formula  space group  case  functional  remark  result
(100)-oriented CuNi$_2$Zr surface  I4/mmm, tetragonal  5.7 Å film  BEEF-vdW  -  electronic density of states near the Fermi level (within about 0.2 eV) 0.976 states/eV per atom
(101)-oriented MoTa$_3$ surface  P4/nmm, tetragonal  9.4 Å film  BEEF-vdW  doubtful: it includes the strain energy of another functional's geometry  γ$_{surf}$ 3.0 J/m2
SbAsP6  Pm  -  r²SCAN+D3(BJ)  doubtful: it includes the strain energy of another functional's geometry  ΔE$_{mix}$ vs. R3m AsP$_3$ and R3m SbP$_3$ 5.020 meV per atom
MnB2SnO6  R-3  -  WC  -  maximum atom-resolved spin moment 4.595 μB
GaZnNO  Pca2$_1$, orthorhombic  point defect P$_\text{N}$, 1 in 8  r²SCAN50  -  calculated widest gap in the density of states around E$_F$ 5.337 eV; calculated gap between the highest occupied and lowest unoccupied levels 5.337 eV
PrNaO$_2$  I4$_1$/amd, tetragonal  -  mBEEF  -  maximum atom-resolved spin moment 1.905 μB
WMo3S8  P-6m2  neutral Mo vacancy (site 2 of 2), 48-atom cell, from the pure elements  PET-OMat-S+D3(BJ) (machine-learned potential)  -  E$_f$ 6.6 eV
(010)-oriented AlGa$_2$P$_2$Sb surface  Cm, monoclinic  8.0 Å film  DFT (r2SCAN)  -  valence band maximum below the vacuum level 5.4 eV